- gaseous ZrClBr2, name: dibromochlorozirconium: ωB97M-V//ωB97X-D3(BJ) energy of the relaxed cation relative to the cation at the neutral geometry -0.20 eV
- gaseous SiMe3(OEt), name: ethoxytrimethylsilane: ωB97M-V//ωB97X-D3(BJ) energy of the relaxed cation relative to the cation at the neutral geometry -0.49 eV